rev-vdW-DF2 run on Ti2SiAs3 (P-4m2), Hf substituting for Ti, 1 in 8 (remark: doubtful: it includes the strain energy of another functional's geometry) finished: substitution energy = -0.25 eV
r²SCAN run on BaNCOI (Pnma), point defect Si_C, 1 of 8 replaced finished: substitution energy = 0.84 eV
r²SCAN run on Zr₂ScAs (Cmcm), point defect Si_As, 1 of 6 replaced finished: substitution energy = 1.10 eV
GGA-PBEsol run on AgPdBa (P6̄m2), point defect Pt_Ag, 1 of 12 replaced (remark: doubtful) finished: substitution energy = -0.59 eV
GGA-PBEsol run on Ru₂TaTi₃ (P4/mmm), point defect Nb_Ta, 1 of 4 replaced finished: substitution energy = 0.00 eV
SevenNet-l3i5 (machine-learned potential) run on C40 CrSi₂ (P6₂22), point defect Au_Si, 1 of 18 replaced finished: substitution energy = 1.95 eV
HSE run on half-Heusler NiMgSb, point defect Ag_Mg, 1 of 8 replaced finished: substitution energy = 1.44 eV
r²SCAN run on InCu₃Au (C2/c), point defect Pb_In, 1 of 6 replaced finished: substitution energy = 1.03 eV
PET-OMat-S (machine-learned potential) run on V₂NbZrGe₂ (P4mm), point defect Cr_Nb, 1 of 4 replaced finished: substitution energy = 1.62 eV
HSE run on HfNb2N3 (P-6m2), C substituting for N (site 1 of 3), 1 in 24 finished: substitution energy = 1.28 eV
r2SCAN+SOC run on Ni₂LiSi (Fm3̄m), point defect Sb_Si, 1 of 8 replaced finished: substitution energy = 1.20 eV
r²SCAN run on Y₄AsSe₃ (Cmmm), point defect Te_Se (site 1 of 2), 1 of 12 replaced finished: substitution energy = 1.05 eV